Compound  Case  Method  Remark  C_Q(¹⁷O) [MHz]
amorphous InGaZnO4 (cooled at 270 K/ps)  O atom (bonded to 2 In, 1 Ga and 1 Zn at 1.94 to 2.23 Å), defect-free, quenched sample 3  r2SCAN with semicore states  such values missed their lab check; a learned potential made the glass  3.76